Computed values

When PbBi2O4 (Cmc2_1) is calculated with PBE, the crystallographic density Dx is 7.85 g/cc, the energy relative to competing phases is 11 meV/atom and the cohesive energy of the solid is 4.08 eV/atom.
We ran r²SCAN+rVV10, harmonic on Ge3Br4Cl2 (P-1) and found that its minimum optical phonon frequency at q = 0 (r2SCAN, imaginary given as negative) is 30 cm^-1, its highest Γ-point phonon frequency without LO-TO splitting (r2SCAN) is 253 cm^-1, its lowest wavenumber of the cell-doubling phonons calculated with r2SCAN (negative if imaginary) is -30 cm^-1, its largest-magnitude imaginary frequency in the r2SCAN phonon spectrum (shown as negative, 0 if none) is -30 cm^-1 and its highest phonon frequency calculated with r2SCAN is 277 cm^-1.
We ran phonons alone in r²SCAN, at 300 K on Li2PdH2 (I4/mmm) and found that its electron MFP at 300 K from r²SCAN is 38.6 nm.
When Na2TiAs2 (Ibam) is calculated with r²SCAN+rVV10, the magnetic moment is 0.00 Bohr magnetons per atom.